Computed values

Q: What does DD-PBE0 give for interstitial hydrogen in amorphous InGaZnO4 quenched at 270 K/ps (remark: a learned potential made the glass; not checked against measurements; some of its traps are shallow in r2SCAN, and may ionise in a larger cell)?
A: The standard deviation among sites of the thermodynamic charge transition level (+1/-1) is 0.23 eV and the transition energy E(+1/-1), standard deviation over sites, after any downhill jump in each charge state is 0.21 eV.

Q: What does r²SCAN+rVV10 give for wurtzite Al0.75Sc0.25N carrying Mg on the cation sublattice at 4.17% site occupancy and O on the anion sublattice at 4.17% site occupancy (unstressed, disorder represented by a single Al34Sc12Mg2N46O2 quasirandom cell) (remark: this method missed its lab check)?
A: The high-frequency relative permittivity ε_∞ perpendicular to c is 4.74 and the optical dielectric constant along the c-axis is 4.93.

Task: estimate the rev-vdW-DF2 result for Zn(C2H5)2 on Cl-precovered Rh(111) (6.0 Cl/nm²) (supercell area of 1.01 nm²) (remark: this method missed its lab check on clean surfaces).
Answer: E_ads (negative if bound) -0.75 eV

Task: estimate the r2SCAN result for O interstitial in amorphous In-Zn-O (In:Zn = 2:1) (site where it relaxes to a peroxide ion in the 0 charge state, with one O coordinated to In at 2.11 and 2.23 Å and the other to Zn at 1.97 Å and In at 2.20 Å) (remark: a learned potential made the glass; not checked against measurements, and a related check on crystals missed; a single hole may be bound too weakly; one site in one model).
Answer: effective electron correlation energy (U) -0.40 eV

Q: What does detailed balance with unit sticking on RPBE//rev-vdW-DF2 give for O2 adsorbed on tetragonal MoSi2(110) with mixed Mo/Si termination (remark: the same calculation in rev-vdW-DF2 missed its lab check on binding energies; some starts fell apart, so it may be short-lived)?
A: The common logarithm of the desorption rate coefficient k_des in s⁻¹ at 200 °C is -5.0, the common logarithm of the desorption rate coefficient k_des in s⁻¹ at 300 °C is -1.3 and the common logarithm of the desorption rate coefficient k_des in s⁻¹ at 400 °C is 1.4.

Task: estimate the r²SCAN with semicore states result for an In atom (bonded to 5 O at 2.11 to 2.18 Å) in amorphous indium-gallium oxide (3:1 In:Ga) (defect-free, melt-quenched sample 2) (remark: such values missed their lab check, which had only other elements; a learned potential made the glass; the sign means little, as η is near 1).
Answer: ¹¹⁵In C_Q 193 MHz

Task: estimate the r2SCAN result for S substituting for Si at the coincidence interface of C54 TiSi2(001) with Ti-terminated TiN(111) (one solute atom per 1.38 nm², matched at 7:19 surface cells, rotated by 4.2°, TiN strained by -3.1% and -3.6%, with a the shortest axis and c the longest) (remark: not checked against measurements; an idealized interface, with no sites tried inside the TiN; may not be fully relaxed; the host has moments that may be an artifact; the interface was relaxed in a higher electronic state; the conductor would break within itself first).
Answer: surface segregation energy from a substitutional site in bulk TiSi2 to the TiN fracture surface (negative if favorable) -2.88 eV

Q: What does PBEsol ΔSCF on r²SCAN+rVV10 geometries give for a surface O atom (bonded to 3 Hf, and to Hf of the adsorbate; 1.3 Å below the adsorbate-free surface's top heavy atom) beside reacted HfCl4 (split into Cl3Hf (on Hf and O) and Cl (on Hf)) on hydroxylated monoclinic HfO2(-111), with 2.3 terminal OH and 2.3 bridging OH per nm² (coverage 0.76 per nm²) (remark: its lab check passed, but had no case like this; other products may be lower)?
A: The E_B(O 1s) (adsorbate-free surface E_vac = 0, calibrated to one experimental line) is 535.80 eV and the O 1s relative binding energy (substrate line set to zero) is 0.45 eV.

Task: estimate the r²SCAN-D4//ωB97X-D3(BJ) result for gaseous Te(CF3)2 (name: bis(trifluoromethyl)tellurium) (remark: not checked against measurements).
Answer: vertical ionization energy 9.45 eV, adiabatic ionisation energy 9.16 eV, electron affinity at the fixed neutral geometry 0.37 eV, electron affinity (adiabatic) 1.33 eV and E(neutral) − E(anion) at the anion's equilibrium geometry 2.98 eV

Task: estimate the ωB97X-D3(BJ) result for gaseous NFCl2⁻ (doublet, in loosely held pieces, anion of: dichlorofluoroamine).
Answer: zero point energy (ZPE) 0.151 eV

Q: What does PBEsol give for wurtzite AlN with Sc on 45.8% of the cation sites (stress-free, one quasi-random Al26Sc22N48 cell, uniform polarization reversal through the layered hexagonal structure) (remark: the same calculation in r2SCAN+rVV10 missed its lab check; real films switch at far lower fields)?
A: The intrinsic E_c from the steepest slope of the path (forward) is 2.7 MV/cm and the backward-switching intrinsic E_c, from the steepest gradient of the energy–polarization path is 2.5 MV/cm.

Task: estimate the CCSD(T)//ωB97X-D3(BJ) result for the gas-phase dissociative electron attachment e⁻ + GeHMe2 → GeMe2⁻ + H (remark: not checked against measurements).
Answer: thermodynamic threshold energy at 0 K 1.76 eV

Task: estimate the HSE06 on r²SCAN geometries result for an O atom (bonded to 3 In at 2.02 to 2.23 Å) in amorphous 4:1:1 indium-gallium-zinc oxide (defect-free, melt-quenched sample 1) (remark: such values missed their lab check; a learned potential made the glass).
Answer: nuclear quadrupole coupling constant C_Q of ¹⁷O 5.88 MHz

Task: estimate the HSE06 result for Ta_i in beta-Si3N4 (charge -2, spin 1/2, about C1 symmetry, nucleus: N with 3 Si at 1.73 to 1.74 Å, 3.4 Å from the atom with the most spin) (remark: a lower, rearranged state exists).
Answer: ¹⁴N Fermi contact hyperfine constant 3.00 MHz, ¹⁴N anisotropic hyperfine constant b (A∥ = a + 2b) 0.61 MHz, e²Qq/h (¹⁴N) -2.39 MHz, asymmetry of the EFG tensor 0.11, local spin population from Voronoi analysis 0.024 electrons and s-projected spin magnetization within the atom's PAW sphere 0.001 electrons

Q: What does r²SCAN+rVV10 give for the band of the symmetric Si-H stretch of SiH3 bonded to Si (one mode per cell) at the reacting site after the step Si2H6(g) → Si2H5* + H* (at the two atoms of one dimer (bare Si and bare Si)) on otherwise H-terminated Si(001)-2×1 (2.4 nm² surface cell) (remark: the product may have lower forms)?
A: The vibrational frequency in the harmonic approximation is 2198 1/cm, the anharmonic frequency (Morse estimate) is 2121 1/cm and the harmonic wavenumber after deuteration (H → D) is 1565 1/cm.

Q: What does ωB97M-V//ωB97X-D3(BJ) give for gaseous ReOCl2 (name: dichlorooxorhenium) (remark: a ground state's spin is unsure)?
A: The energy of the relaxed cation relative to the cation at the neutral geometry is -0.05 eV.

Task: estimate the RPBE//rev-vdW-DF2 result for N loss from adsorbed MoNCl to give MoCl* and N* on β-Mo2N(001) with Mo/N termination (remark: this method puts whole depositions too far uphill).
Answer: reaction energy relative to isolated adsorbed species, without coadsorbate interactions 0.43 eV

Task: estimate the rev-vdW-DF2//r²SCAN+rVV10 result for C2H2 adsorbate on a fluorinated α-Al2O3(0001) slab, 15.3 bridging F atoms/nm² (molecular adsorption, coverage 0.73 nm⁻²) (remark: not checked against measurements).
Answer: adsorption energy E_ads (negative = exothermic) -0.13 eV

Task: estimate the ωB97M-V/SMD//B3LYP-D4 with no outer waters result for [TeO2(OH)2]2- (solvent: water) (seesaw geometry, singlet state).
Answer: HOMO level -8.732 eV, LUMO energy (may be a diffuse state) 1.014 eV, Gibbs energy of solvation in a continuum solvent -965.6 kJ mol⁻¹ and dipole moment in the center-of-mass frame 5.02 D

Q: What does ωB97M-V//ωB97X-D3(BJ) give for the gas-phase dissociative ionization e⁻ + ZnCl2(NMe3) → ZnCl2⁺ + NMe3 + 2 e⁻ (remark: not checked against measurements)?
A: The thermodynamic threshold energy at 0 K is 12.80 eV.

Q: What does CCSD(T)//ωB97X-D3(BJ) give for the reaction MoO2Br(g) → MoOBr(g) + O(g) (remark: not checked against measurements; some of this molecule's thresholds have a large triples correction)?
A: The bond dissociation energy at 0 K is 6.33 eV.

Task: estimate the DD-r²SCAN result for C on O's site next to N on O's site in HfZrO4 (space group Pc) (an ordered alloy, in its lowest form at each charge) (remark: not checked against measurements).
Answer: relaxation volume ΔV_rel of the 0 charge state 3.3 Å³

Q: What does PBEsol give for antipolar orthorhombic (Pbca) ZrO2 with Sr on 6.25% of the cation sites and compensating vacancies on 3.12% of the O sites, with the dopants filling adjacent cation planes in turn, normal to the polar phase's c axis (stress-free, Zr30Sr2O62 cell) (remark: not checked against measurements)?
A: The relative energy (polar Pca2_1 phase = 0) is -4.1 meV per formula unit.

Q: What does r²SCAN ΔSCF on r²SCAN+rVV10 geometries give for a Se atom (in HSe; bonded to H, and to 3 Ru of the surface) of reacted H2Se (split into HSe (on Ru) and H (on Ru)) on Ru(0001) with a quarter monolayer of atomic oxygen adsorbed at hcp hollows in a (2×2) arrangement (surface concentration Γ = 0.99 nm⁻²) (remark: not checked against measurements; other products may be lower)?
A: The Se 3d5/2 BE shift from Se with 2 bonded H neighbors in H2Se vapor (WF of the adsorbate-free surface added) is -2.64 eV, the initial-state component of the Se 3d5/2 XPS chemical shift with respect to Se coordinated by 2 H in gaseous H2Se, after addition of the adsorbate-free substrate's work function is 1.30 eV and the screening contribution to the Se 3d5/2 binding energy shift with respect to Se bound to 2 H in gaseous H2Se, with the work function of the adsorbate-free surface added is -3.94 eV.

Task: estimate the RPBE result for B substituting for Si at the Σ11 (113)[1-10] symmetric tilt grain boundary in fluorite CoSi2 (one solute atom per 0.94 nm²) (remark: not checked against measurements; the fracture surfaces are metastable).
Answer: Δ(2γ_int) per solute atom in the Rice-Wang model, solute at its most stable site on either fracture surface (negative = embrittling) 0.03 eV

Q: What does LAK on r²SCAN geometries give for a Zn atom (neighbours O at 1.92, 1.94 and 1.98 Å; H at 1.68 Å; nearest metal Zn at 2.80 Å; 1.68 Å from the defect) at an O vacancy holding two H (charge +1; as two H on metals; the missing O was bonded to 1 In and 3 Zn; nearest metals Zn at 1.9 Å, Zn at 2.1 Å, Zn at 2.2 Å, In at 2.4 Å and Zn at 3.0 Å) in amorphous indium-zinc oxide (1:3 In:Zn) (remark: a learned potential made the glass; the structure isn't a minimum in HSE06; this form is never the stable one in HSE06)?
A: The s-projected atomic spin population (PAW sphere) is -0.001 electrons, the p contribution to the atom's net spin in its projector augmented-wave (PAW) sphere is 0.017 electrons and the d contribution to the atomic spin moment inside the PAW sphere is 0.045 electrons.

Task: estimate the rev-vdW-DF2//r²SCAN+rVV10 result for the ligand transfer F* + BCl3 → Cl* + BFCl2, which hands Cl to a top Hf atom (originally bonded to 6 F) on amorphous form of HfF4 (1.39 nm² supercell) (remark: r2SCAN+rVV10 missed its lab check on barriers; a lower path may exist; much of the barrier may be the way back from a partly reacted state; one site of one small amorphous model).
Answer: E_TS − E_separated reactants -0.21 eV, reverse barrier height referenced to the adsorbed products 0.24 eV and overall barrier height with desorption, max(E_j − E_i) for state j after state i 0.11 eV

Task: estimate the r2SCAN result for wurtzite Al0.67Sc0.33N doped with O (6.25% of anion sites), charge-compensated by cation vacancies (2.08% of cation sites) (zero stress, one Al31Sc16N45O3 special quasirandom structure (SQS), single-domain) (remark: not checked against measurements).
Answer: piezoelectric coefficient e33 2.27 C m⁻², piezoelectric coefficient e31 -0.64 C m⁻², piezoelectric coefficient e15 -0.23 C m⁻² and e31,f -1.97 C m⁻²

Task: estimate the transition-state theory with Eckart tunneling on CCSD(T)//ωB97X-D3(BJ) result for the gas-phase insertion pathway from MoOCl3 + SiCl2 to MoO(SiCl3)Cl2 (remark: the same calculation in ωB97M-V missed its lab check on rates; in ωB97M-V at 300 °C it's limited by collisions, so only an upper bound; overstated, as the saddle lies below the reactants; may be far slower at low pressure; its basis overbinds saddles with such heavy atoms, so the barrier is probably too low).
Answer: log₁₀[k_∞(100 °C)/(cm³ molec⁻¹ s⁻¹)] -9.6, log₁₀[k_∞(200 °C)/(cm³ molec⁻¹ s⁻¹)] -9.5, log₁₀[k_∞(300 °C)/(cm³ molec⁻¹ s⁻¹)] -9.5 and log₁₀[k_∞(400 °C)/(cm³ molec⁻¹ s⁻¹)] -9.4

Q: What does scalar-relativistic CCSD(T) give for a pair of neutral Ar and Bi atoms in vacuum (lowest electronic state obtained, classical binary collision, repulsive part of the potential only, energy in the centre-of-mass frame) (remark: not checked against measurements)?
A: The momentum-transport cross section for collisions at 100 eV is 5.09 Å², the momentum-transport cross section for collisions at 300 eV is 3.04 Å², the momentum-transport cross section for collisions at 1000 eV is 1.59 Å² and the momentum-transport cross section for collisions at 3000 eV is 0.811 Å².

Q: What does r²SCAN + T-matrix and Boltzmann transport give for Cl_N in AlN (neutral charge state, relaxed off-site Cl, orientation-averaged) (remark: this method missed its lab check; the change in the bonds probably reaches beyond the atoms calculated)?
A: The κ_L at 300 K with 1 × 10¹⁷ defects/cm³ is 341 W/m-K, the k_L (300 K, defect conc. 1e18 cm⁻³) is 321 W/m-K, the κ_ph (T = 300 K, n_def = 1 × 10¹⁹ cm⁻³) is 236 W/m-K and the phononic thermal conductivity at 300 K with 1 × 10²⁰ defects per cubic centimeter is 96.2 W/m-K.

Q: What does r²SCAN-D4/SMD//B3LYP-D4 give for the aqueous cleavage of the Ti-N bond of Ti(OOH)(OH)2-NHTi(OH)3 (a cluster model of titanium nitride in peroxide) by HF (3 further explicit waters, etchant at 1 mol/L, a path on which the metal first binds the new group) (remark: this method missed its lab check; the change with temperature is unreliable; the metal has fewer neighbors than in many solids, so may react far more easily than its film; the metal may hold too few waters; ωB97M-V's barriers on metals are below measured ones; forms with a further bridge, which can be much lower, were left out)?
A: The log10 k (Eyring, per bond, k in s⁻¹, 80 °C, 1 M etchant) is 8.0.